When a freestanding sheet of monoclinic ordered Sb2Se0.5Te2.5 (space group C2/m) (1-layer) is calculated with PBEsol+D3, the ionization energy is 4.9 eV. We ran DFT (PBEsol) on a freestanding sheet of trigonal PtS2 (platinum disulfide) (space group P-3m1) (1-layer) and found that its ionization energy is 6.2 eV. We ran DFT (r2SCAN) on a freestanding sheet of CdI2-type hafnium diselenide (3-layer) and found that its ionization energy is 5.8 eV. When a freestanding sheet of rhombohedral Y2GeI2 (space group R-3m) (1-layer) is calculated with PBE+D3(BJ), the ionization energy is 4.5 eV. We ran HSE06@PBE on the (11-20) surface plane of rhombohedral ordered LiTa0.5Nb0.5O3 (space group R-3) (slab thickness = 10.3 Å) and found that its ionization energy is 8.2 eV. When the (001) surface of NaH (space group Fm-3m) (16.8 Å film) is calculated with HSE06@PBE, the ionization energy is 4.9 eV. We ran PBEsol+D3(BJ) on a freestanding sheet of monoclinic ordered As2S1.5Se1.5 (space group Cm) (1-layer) and found that its ionization energy is 5.3 eV. We ran HSE06@PBE on the (100) surface of orthorhombic ZnSiN2 (space group Pna21) (13.1 Å film) and found that its ionization energy is 6.5 eV. When the (10-10) surface plane of wurtzite Si0.5Ge0.5 (space group P6_3mc) (13.5 Å thick hydrogen-passivated film) is calculated with DFT (PBEsol), the ionization energy is 4.3 eV. We ran DFT (LDA) on the (0 0 1) surface plane of orthorhombic CdAs (space group Pbca) (slab thickness = 8.0 Å) and found that its ionization energy is 4.8 eV. When the (0 0 1) surface plane of Si (silicon) (10.9 Å thick hydrogen-passivated film) is calculated with WC, the ionization energy is 5.0 eV. When the (1 1 0) surface plane of ZnSe (zinc selenide) (slab thickness = 17.9 Å) is calculated with MS2, the ionization energy is 5.8 eV. Experiment gives the (110) surface of ZnSe (F-43m) an ionisation energy of 6.82 eV ((110) face, photothreshold). We ran HSE06@PBE on a freestanding sheet of monoclinic ordered W0.5Mo0.5Se2 (space group Cc) (2-layer) (remark: doubtful) and found that its ionization energy is 5.2 eV. When the (0 0 1) surface plane of orthorhombic ZnBi (space group Pbca) (slab thickness = 4.2 Å) is calculated with DFT (PBE), the ionization energy is 4.1 eV. When a freestanding sheet of rhombohedral ordered InSe0.5S0.5 (space group R3m) (2-layer) is calculated with PBE+D3(BJ) (remark: doubtful), the ionization energy is 5.7 eV. We ran rev-vdW-DF2 on a sheet of GeSb2Se2Te2 (space group R3m) (2 layers) (remark: doubtful) and found that its ionization energy is 4.8 eV. When a neutral Bi vacancy in a sheet of BiInBr6 (under +2.4% of biaxial strain in its plane, 32-atom cell) is calculated with hybrid DFT (HSE06), the ionization energy is 7.8 eV. When the (1 1 0) surface plane of chalcopyrite silver gallium selenide (slab thickness = 8.4 Å) is calculated with PBE0@PBE, the ionization energy is 6.8 eV. When a freestanding sheet of sudovikovite (platinum diselenide) (1-layer) is calculated with r2SCAN+D3(BJ), the ionization energy is 5.9 eV. We ran HSE06@PBE on the (11-20) surface of CdZnSe2 (space group P3m1) (4.2 Å film) and found that its ionization energy is 6.7 eV. We ran WC on the (11-20) surface plane of trigonal ordered Ga0.5Al0.5As0.5Sb0.5 (space group P3m1) (slab thickness = 6.3 Å) and found that its ionization energy is 4.9 eV. When a (110)-cut slab of InP (indium phosphide) (ca. 10 Å thick) is calculated with r2SCAN+rVV10, the ionization energy is 5.4 eV. We ran DFT (PBE) on the (1 0 0) surface plane of tetragonal ordered Cs0.5Li0.5Br (space group P4/nmm) (slab thickness = 13.1 Å) and found that its ionization energy is 5.9 eV. When a neutral S vacancy (VS) in a sheet of WS2 (tungsten disulfide) (36 atoms per supercell) is calculated with DFT (LDA), the ionization energy is 6.0 eV.